{"formula": "intermetallic MgLa₂", "sg": "Cmcm, no. 63", "case": "(001) surface, 5.7 Å thick layer", "xc": "vdW-DF", "remark": "doubtful: the cells may differ in a second way, such as a distortion that only some of them made, so their differences needn't come from the stated change", "work function [eV]": 2.47}
{"formula": "LaIrIn4", "sg": "Pmma", "xc": "PBEsol", "average DOS within approximately ±0.4 eV of the Fermi level [states/eV per atom]": 0.411, "VRH shear modulus G [GPa]": 40.71, "Young's modulus E in the Hill approximation [GPa]": 105.7, "Poisson's ratio (Voigt–Reuss–Hill average)": 0.297, "polycrystalline P-wave velocity [km/s]": 3.852, "transverse acoustic velocity vT in polycrystalline form [km/s]": 2.068}